Simulation summary

With rev-vdW-DF2//r2SCAN+rVV10, we obtain for the reaction O-H* + Nb(NtBu)(NEt2)3 → O-Nb(NtBu)(NEt2)2* + HNEt2 (first ligand exchange) on α-cristobalite SiO₂(101) with a single-silanol surface concentration of 4.9 × 10¹⁴ cm⁻² (1.63 nm² cell) (remark: not checked against measurements) an adsorption energy E_ads of the reactant (negative = exothermic) of -1.24 eV, an E(separated products) − E(separated reactants) of -1.44 eV, an E(separated products) − E(separated reactants) at the best site found of -1.63 eV, a ΔE_rxn from separated reactants to products still adsorbed on the surface of -1.75 eV and a gaseous product desorption energy of 0.31 eV. With DD-r2SCAN, we obtain for a cobalt-for-yttrium substitution (Co_Y) in C-type yttrium oxide (on the Y site with 6 O neighbours at a mean 2.28 Å, net spin 5 μB at charge +3 and 6 μB at charge +2) (remark: the same atoms are lower as another defect; may be a broken-symmetry spin state; the spin is unsure; the host itself traps this carrier about as well) a charge-state transition level (+2/+3) referenced to the VBM of 1.04 eV and a charge-state transition level (+2/+3) under the CBM of 5.78 eV. Calculations on a nitrogen-for-phosphorus substitution (N_P) in Al3 Ga1 P4 in P4̄3m (an ordered alloy, in the growth that favours it most, with chemical potentials relative to the elements of -2.81 eV for N and -1.05 eV for P) with r2SCAN with HSE06 band edges (remark: not checked against measurements) yield an E_form at the VBM (q = 0) of 2.01 eV, an E_form at the VBM (q = -2) of 7.36 eV and a formation energy (E_F = E_g/2) of 2.01 eV. Calculations on C on O's site in monoclinic ZrO2 in P21/c (on the O site with 3 Zr neighbours at a mean 2.09 Å, net spin 1 μB at charge +1 and 0 μB at charge 0, in a metastable form at charge 0) with HSE06 + one-dimensional multiphonon theory (remark: one charge is never the lowest (negative U); other routes probably dominate; depends on where the coupling is taken; such values missed their lab check badly, and real capture can be far faster) yield a σ_n (direct multiphonon, 300 K, q = +1) of 2.5e-17 cm², a σ_n (direct multiphonon, 150 K, q = +1) of 2.6e-17 cm², a σ_n (direct multiphonon, 450 K, q = +1) of 3.3e-17 cm², an electron capture coefficient C_n at room temperature by direct multiphonon capture, initial charge state +1 of 1.7e-10 cm³/s and an activation energy of the electron capture cross-section near 300 K, charge state +1 of 0.01 eV. With PBE0-D3(BJ)//ωB97X-D3(BJ), we obtain for the product complex of the gas-phase protolysis RhCp(CO)2 + PH3 → Rh(PH2)(CO)2 + CpH (singlet) (remark: not checked against measurements) a ΔH(298 K) relative to separated reactants of 32.9 kJ/mol. Calculations on the V_Mo–F complex in molybdenum phosphide (MoP) in P6̄m2 (F next to 2 Mo and 4 P, including the vacancy's formation, F taken from F2 gas, removed Mo referred to the pure element) with r2SCAN (remark: not checked against measurements) yield a heat of solution without zero-point correction of 0.92 eV and a zero-point-corrected energy of solution ΔE_sol of 0.95 eV. Calculations on an ordered monolayer of the carboxylic acid C12H22O2 (R-COOH → RCOO* + H*, R = undec-10-enyl, H* on a surface anion) on bare wurtzite ZnO(10-10) (2.98 molecules per nm², 1 per cell) with rev-vdW-DF2 (remark: this kind of calculation missed its lab check; such changes were mostly too negative) yield a surface-dipole contribution to the work function change on coating (vacuum-level step, no band bending) of -0.55 eV. With r2SCAN+rVV10, we obtain for a rearranged form of bare C54-TiSi2(001), after adsorbing 15.3 N per nm² (1.57 nm² cell) (remark: a rebuilt layer, which a real surface needn't reach) an initial mean Bader charge of surface Si later bonded to 4 added N of -0.54 e, a mean Bader charge of surface Si bonded to 4 added N, after modification of 3.18 e, a d_bb(Si–Ti), mean over intact back bonds, before modification, surface Si bonded to 4 added N of 2.631 Å and a mean bond distance from surface Si carrying 4 added N to its back-bonded Ti neighbours, intact bonds, after modification of 2.702 Å. Calculations on aqueous [Ru(H2PO4)(OH)3(H2O)2] (octahedral, triplet, ligand bound by 1 phosphoryl O, protonated at phosphoryl O ×2; ligand, in any protonation state: phosphate) with ωB97M-V/SMD//B3LYP-D4 with no outer waters yield an IAO partial charge of Ru of 1.66 e, a net charge on the H₂PO₄ ligand from IAO population analysis of -0.72 e, an average intrinsic atomic orbital (IAO) charge per OH ligand of -0.41 e, a mean IAO charge of the aqua ligands of 0.15 e, a maximum hydrogen IAO charge of 0.446 e and a net spin population (α − β) on Ru of 1.61. With r2SCAN, we obtain for scandium nitride (ScN) in Fm3̄m (in shear on (110) along [1-10], other stresses relaxed) (remark: past the first instability in r2SCAN) a min. Sc-N distance at max. stress (neighbors defined at zero strain) of 2.1 Å and a longest Sc-N distance at maximum stress among pairs that are neighbours in the undeformed lattice of 2.71 Å. With optB88-vdW//rev-vdW-DF2, we obtain for MoF₅ adsorbed on silicon-terminated Mo₃Si(110) after deposition of 8.9 at./nm² of silicon (1.35 nm² cell) (remark: the same calculation in rev-vdW-DF2 missed its lab check on clean surfaces) an E_ad (negative = bound) of -1.99 eV. Calculations on an O atom (bonded to 2 Si at 1.61 Å with an angle of 128°; 2.3 Å from the defect's centre; 0.1 Å into the amorphous SiO2 from the interface) at a regular Si-Si bond with added Cl (charge 0; spin moment 1 μB; 1.0 Å into the Si from the interface) in a stack of SiO₂/Si(001) (model 2) with PBEsol ΔSCF on HSE06 geometries (remark: atoms' shifts narrowly missed their lab check; one small model of the interface; the named bond stays whole, and another breaks) yield an initial-state part of ΔE_B(O 1s) w.r.t. the mean E_B of interior sites in amorphous SiO₂ with the defect absent of 0.02 eV and an O 1s final-state shift, referenced to the mean peak position in the interior of the pristine amorphous SiO₂ of -0.71 eV. With ωB97M-V/C-PCM//B3LYP-D4, we obtain for the aqueous cleavage of the Si-Si bond of SiF-Si at a corner of a ten-atom cage cut from silicon and capped with H, as on a (111) face (a cluster model of silicon) by acid hydrolysis with H3O⁺ (3 further explicit waters, etchant at 1 mol/L, associative path) (remark: this method missed its lab check; the change with temperature is unreliable; rough, as its top isn't a saddle; a lower path may exist; probably too high, as the hydronium must stay beside the bond) a log10 of the reaction rate per bond in 1/s from the Eyring equation at 80 °C with 1 M etchant of -17.5 and a log10 of the reaction rate per bond in 1/s from the Eyring equation at 160 °C with 1 M etchant of -13.8. Calculations on the gas-phase dissociative electron attachment e⁻ + BCpMe2 → BMe2 + Cp⁻ with PBE0-D3(BJ)//ωB97X-D3(BJ) (remark: not checked against measurements) yield a minimum energy thermochemically required for the reaction at 0 K of 1.80 eV. With HSE06 on r2SCAN geometries, we obtain for a Zn atom (bonded to 4 O; 3.71 Å from the defect) at an O vacancy holding one H (charge -1; as H on metal; the missing O was bonded to 1 In, 1 Ga and 2 Zn; nearest metals Zn at 1.6 Å, Zn at 1.8 Å, Ga at 2.2 Å, In at 2.3 Å and Zn at 2.6 Å) in amorphous multicomponent oxide with In, Ga and Zn cations in a mole ratio of 1:3:6 (remark: such values missed their lab check; a learned potential made the glass; it may ionize in a larger cell; metals trap two of the electrons, and in HSE06 such forms are almost never as stable as charge +1) a ⁶⁷Zn quadrupole coupling C_Q (eQV_zz/h) of 22.3 MHz. Calculations on antipolar orthorhombic (Pbca) HfO2 with Mg on 3.12% of the cation sites, compensating vacancies on 1.56% of the O sites and uncompensated vacancies on 1.56% of the O sites (stress-free, one quasi-random Hf31MgO62 cell) with PBEsol (remark: not checked against measurements) yield a pseudocubic short-axis length of 4.987 Å, a middle pseudocubic lattice parameter of 5.049 Å and a largest of the three pseudocubic cell lengths of 5.205 Å. With rev-vdW-DF2, we obtain for the band of the antisymmetric deformation of CH3 bonded to N (mixed with the antisymmetric deformation of CH3 bonded to C; scissor of CH2 bonded to C and N; 5 modes per cell) at the reacting site before the step N-Hf(NH2)(NEtMe)2* + NH3 → N-Hf(NH2)2(NEtMe)* + HNEtMe (earlier: Hf(NEtMe)4 binds at N-H and loses NEtMe as HNEtMe, then NH3 replaces the grafted group's NEtMe with NH2, releasing HNEtMe) on β-Si₃N₄(0001) with surface densities of 6.0 nm⁻² for NH₂ and 6.0 nm⁻² for NH (1.5 nm² cell) (remark: such values missed their lab check in r2SCAN+rVV10) a mean harmonic wavenumber weighted by IR intensity of 1439 cm⁻¹. With r2SCAN+rVV10 on rescaled rev-vdW-DF2 geometries, we obtain for one Ir atom replacing one Si atom 2.5 Å under the Si-terminated (112) face of WSi₂ in its tetragonal form (remark: the same calculation in rev-vdW-DF2 missed its lab check on pure metals) an E_sub (Ir replacing Si, solid Ir and Si as references) of 1.71 eV and an energy of segregation from the corresponding site 4.4 Å deep to this site (negative if favorable) of -0.84 eV. Calculations on C-doped m-Hf₀.₅Zr₀.₅O₂ (P21/c), 1.56% of anion sites substituted, with 1.56% compensating O vacancies (stress-free, one quasi-random Hf16Zr16CO62 cell) with r2SCAN+rVV10 (remark: not checked against measurements) yield a computed band-gap energy (counting any defect levels) of 2.88 eV. Calculations on the reaction Ni(acac)2* + H* → Ni(acac)* + Hacac* on Al-terminated Ni2Al3(10-11) (Hacac: acetylacetone (enol), acac: acetylacetonate) with r2SCAN+rVV10//rev-vdW-DF2 (remark: this method puts whole depositions too far uphill) yield an energy of reaction with all species adsorbed separately of -0.59 eV. Calculations on F adlayer on the Rh(100) surface (1.16 nm² cell) with RPBE//rev-vdW-DF2 (remark: lies above a mixture of thinner and denser layers in rev-vdW-DF2) yield an integral formation energy per adsorbate at 16.3 nm⁻², referred to gaseous F₂ of -1.78 eV. With PBEsol on HSE06 geometries, we obtain for the nitrogen-indium pair (N_O–In_Hf) in monoclinic hafnium oxide (charge +3, spin 1/2, on the O site with 3 Hf at a mean 2.08 Å, about C1 symmetry) a net unpaired spin on all hafnium atoms combined of 0.03 electrons, a net unpaired spin on all indium atoms combined of 0.00 electrons, a net unpaired spin on all nitrogen atoms combined of 0.59 electrons and a net unpaired spin on all oxygen atoms combined of 0.38 electrons. Calculations on the reaction PH3(g) → PH2* + H* (dissociative adsorption; PH2 goes to the Ga atom and H to the As atom) at two bonded surface atoms (bare Ga and bare As) on bare GaAs(110) with an in-plane strain of −3.0% (1.27 nm² cell) with r2SCAN+rVV10 yield a d_P-Ga (new bond, final state) of 2.33 Å and a d_H-As (new bond, final state) of 1.51 Å. Calculations on a Si atom (bonded to 3 O at 1.62 to 1.68 Å and 1 Si at 2.46 Å; 1.4 Å from the defect's centre; 3.5 Å into the amorphous SiO2 from the electrode's outer plane) at an O vacancy (3.9 Å into the amorphous SiO2 from the electrode's outer plane) in a stack of TiN(001)/a-SiO₂/TiN(001) MIM structure with 1.7 added oxygen atoms per nm² with r2SCAN ΔSCF (remark: atoms' shifts narrowly missed their lab check; one small model of the interface; the frozen core made Si's shifts 12% too large in test molecules) yield a XPS binding-energy shift of Si 2p from the same atom's defect-free value of -0.74 eV.